Computed values

[r²SCAN+rVV10] Ag₇Cd₃Ga₉Te₂₀ (R3): volume = 29 Å³/atom
[r²SCAN+rVV10] Rb₄O (I4/mmm), (116) face: surface energy = 0.2 J/m2
[r²SCAN] OsAs₂P₂ (P2₁/c), temperature: 300: lattice thermal conductivity along c at 300 K by the Boltzmann equation in r2SCAN = 26.55 W/(m K)
[r²SCAN] W₉C₄ (R32): shear modulus = 177 GPa, Young's modulus = 454 GPa
[GGA-PBEsol] Cr₂SiB₂ (Cmmm): resistivity at 300 K = 15 μΩ cm
[Boltzmann equation in r²SCAN+U] PtTiO4 (I41md), temperature: 300: mean lattice thermal conductivity at 300 K by the Boltzmann equation in r2SCAN+U = 18.16 W/(m K), lattice thermal conductivity in its worst direction at 300 K by the Boltzmann equation in r2SCAN+U = 16.72 W/(m K), ratio of the best direction's lattice thermal conductivity to the worst's at 300 K by the Boltzmann equation in r2SCAN+U = 1.26, mean width of the phonons, as a share of their frequency, at 300 K by the Boltzmann equation in r2SCAN+U = 1.27 %, share of the lattice thermal conductivity that is tunnelling between modes at 300 K by the Boltzmann equation in r2SCAN+U = 2.61 %
[Boltzmann equation in the hybrid HSE06] Sr₄Mn₃O₁₀ (Cmce), temperature: 300 (remark: without scattering by spins): mean lattice thermal conductivity at 300 K by the Boltzmann equation in HSE06 = 1.82 W/(m K), lattice thermal conductivity in its worst direction at 300 K by the Boltzmann equation in HSE06 = 1.18 W/(m K), ratio of the best direction's lattice thermal conductivity to the worst's at 300 K by the Boltzmann equation in HSE06 = 1.97
[r²SCAN] BaZn₅ (P6/mmm), (112̄1) face: work function = 3.0 eV